Simulation summary

| formula | system | functional | remark | result |
|---|---|---|---|---|
| an O vacancy in amorphous InGaZnO4 (cooled at 270 K/ps) | 168-atom sample no. 5 | DD-PBE0 | a learned potential made the glass; not checked against measurements; corrected for the glass's own relaxation; a lower path may be missing | migration energy for long-range transport measured from the global-minimum site, charge state +2 0.97 eV |
| the gas-phase silylation PtCl2(CO)2 + SiH4 → Pt(SiH3)Cl(CO)2 + HCl | - | transition-state theory with Eckart tunneling on PBE0-D3(BJ)//ωB97X-D3(BJ) | not checked against measurements | log10(k$_{∞}$/cm³ molecule⁻¹ s⁻¹) at 100 °C -27.2; log10(k$_{∞}$/cm³ molecule⁻¹ s⁻¹) at 200 °C -24.2; log10(k$_{∞}$/cm³ molecule⁻¹ s⁻¹) at 300 °C -22.2; log10(k$_{∞}$/cm³ molecule⁻¹ s⁻¹) at 400 °C -20.8 |
| (111) surface of silicon with every outermost atom terminated by a single hydrogen atom | etch step (*Si)3Si• + CF3I(g) → (*Si)3SiI + CF3(g) (the dangling bond taking I from CF3I), 1.15 nm² slab model | HSE06-D3(BJ)//r²SCAN+rVV10 with a ωB97M-V cluster correction | not checked against measurements | E$_{ads}$ of the reactant (negative if bound) -0.35 eV; reaction energy ΔE$_{r}$ (free reactants → free products) -0.76 eV; energy of reaction from infinitely separated reactants to surface-bound products prior to desorption -0.88 eV; energy required to desorb the volatile reaction product 0.12 eV |
| F on O's site in amorphous In-Ga-Zn oxide (In:Ga:Zn = 1:3:6) | at an O site originally bonded to Ga at 1.82 Å, Zn at 1.87 Å, Zn at 1.94 Å, Fermi level at the conduction band minimum, against ½F2 and ½O2 | DD-PBE0 | a learned potential made the glass; not checked against measurements; one site in one model | defect formation energy E^f[X^q] for q = +1 -0.04 eV; defect formation energy E^f[X^q] for q = -1 0.41 eV |